DFT results

With MACE-MPA-0 (machine-learned potential), we obtain for Zr₂PtPd in P2₁/m, no. 11 a G_VRH of 40.11 GPa, a Hill Young's modulus E_H of 109.3 GPa, a Voigt-Reuss-Hill Poisson ratio ν_VRH of 0.363, a polycrystalline longitudinal sound velocity of 4.235 km s⁻¹, an isotropic aggregate V_S of 1.964 km s⁻¹ and a θ_D from elastic constants of 245.4 K.
Calculations on ZrNbGaC in P6̄m2, no. 187 with PET-OMat-S (machine-learned potential) yield a G_VRH of 86.12 GPa, a Hill Young's modulus E_H of 214.4 GPa, a second-order elastic constant C11 of 253.0 GPa, a second-order elastic constant C12 of 80.13 GPa, a second-order elastic constant C13 of 91.11 GPa and a second-order elastic constant C33 of 229.2 GPa.
Calculations on ScAg₂AsS₄ in P2/m, no. 10 with PET-MAD-S 1.6+D3(BJ) (machine-learned potential) yield a G_VRH of 22.44 GPa, a Hill Young's modulus E_H of 61.44 GPa, a Voigt-Reuss-Hill Poisson ratio ν_VRH of 0.369, a polycrystalline longitudinal sound velocity of 4.618 km s⁻¹, an isotropic aggregate V_S of 2.102 km s⁻¹ and a θ_D from elastic constants of 264.6 K.
With PET-OMAD-S (machine-learned potential), we obtain for Rh₃Ru₅ in I4̄m2, no. 119 a G_VRH of 201.1 GPa, a Hill Young's modulus E_H of 494.4 GPa, a second-order elastic constant C11 of 527.7 GPa, a second-order elastic constant C12 of 191.0 GPa, a second-order elastic constant C13 of 194.6 GPa and a second-order elastic constant C33 of 523.0 GPa.
With PET-OMat-S (machine-learned potential), we obtain for Y₂Ag₂Al₃ in C2/m, no. 12 a G_VRH of 40.25 GPa, a Hill Young's modulus E_H of 102.9 GPa, a Voigt-Reuss-Hill Poisson ratio ν_VRH of 0.278, a polycrystalline longitudinal sound velocity of 4.910 km s⁻¹, an isotropic aggregate V_S of 2.723 km s⁻¹ and a θ_D from elastic constants of 328.7 K.
Calculations on ScPt2Ni in I4/mmm with hybrid DFT (HSE06) (remark: doubtful) yield a G_VRH of 84.78 GPa, a Hill Young's modulus E_H of 219.7 GPa, a second-order elastic constant C11 of 297.0 GPa, a second-order elastic constant C12 of 89.12 GPa, a second-order elastic constant C13 of 141.5 GPa and a second-order elastic constant C33 of 275.3 GPa.
Calculations on RaAgSH in P4/nmm, no. 129 with PET-MAD-S 1.6 (machine-learned potential) yield a G_VRH of 17.13 GPa, a Hill Young's modulus E_H of 45.46 GPa, a second-order elastic constant C11 of 79.56 GPa, a second-order elastic constant C12 of 26.17 GPa, a second-order elastic constant C13 of 31.98 GPa and a second-order elastic constant C33 of 57.70 GPa.
In experiments on KCl (Fm-3m), the shear modulus is 9.44 GPa, the Young's modulus is 24 GPa (298 K, forged single crystal), the C11 is 40.9 GPa (single crystal, 298 K, adiabatic), the C12 is 7.12 GPa (300 K) and the C44 is 6.5 GPa (single crystal). Calculations on KCl with WC yield a G_VRH of 9.62 GPa, a Hill Young's modulus E_H of 24.32 GPa, a second-order elastic constant C11 of 40.04 GPa, a second-order elastic constant C12 of 5.77 GPa and a second-order elastic constant C44 of 6.40 GPa.
With MACE-MPA-0 (machine-learned potential), we obtain for CaLa₂HfO₆ in R3̄, no. 148 a G_VRH of 55.03 GPa, a Hill Young's modulus E_H of 137.7 GPa, a second-order elastic constant C11 of 209.6 GPa, a second-order elastic constant C12 of 88.33 GPa, a second-order elastic constant C13 of 35.57 GPa and a second-order elastic constant C33 of 132.2 GPa.
Calculations on TiBi₂FeO₆ in R3, no. 146 with MACE-MPA-0 (machine-learned potential) yield a G_VRH of 24.70 GPa, a Hill Young's modulus E_H of 68.10 GPa, a second-order elastic constant C11 of 183.2 GPa, a second-order elastic constant C12 of 125.0 GPa, a second-order elastic constant C13 of 50.33 GPa and a second-order elastic constant C33 of 101.5 GPa.
Calculations on Mn₄CrSi₃ in I4/mcm, no. 140 with SevenNet-0 (machine-learned potential) yield a G_VRH of 44.11 GPa, a Hill Young's modulus E_H of 121.0 GPa, a second-order elastic constant C11 of 228.7 GPa, a second-order elastic constant C12 of 130.2 GPa, a second-order elastic constant C13 of 111.9 GPa and a second-order elastic constant C33 of 249.0 GPa.
With PET-OMAD-S (machine-learned potential), we obtain for Sc₂RuCu in Fm3̄m, no. 225 a G_VRH of 41.95 GPa, a Hill Young's modulus E_H of 112.6 GPa, a second-order elastic constant C11 of 157.6 GPa, a second-order elastic constant C12 of 99.00 GPa, a second-order elastic constant C44 of 53.35 GPa and a Voigt-Reuss-Hill Poisson ratio ν_VRH of 0.342.